First-principles data

Calculations on the band of the O-H stretch of weakly hydrogen-bonded OH bonded to two Hf (the lower in wavenumber of 2 such; one mode per cell) at the reacting site after the step O-H* + HfCl4 → O-HfCl3* + HCl on amorphous HfO$_2$ slab bearing 6.7 OH per square nanometer of surface (1.2 nm² cell) with r2SCAN+rVV10 (remark: not checked against measurements; one small patch, and a learned potential made the glass; the product may have lower forms) yield an infrared intensity per cell for polarization perpendicular to the surface of 69 km/mol.